Computed values

r2SCAN run on amorphous InGaZnO4 quenched at 3 K/ps, O atom (bonded to 1 In and 2 Ga at 1.89 to 2.09 Å), non-defective cell, melt-quench realization 8 (remark: such values missed their lab check; a learned potential made the glass) finished: oxygen-17 quadrupolar coupling C_Q = 3.81 MHz, asymmetry parameter of the nuclear quadrupole interaction = 0.43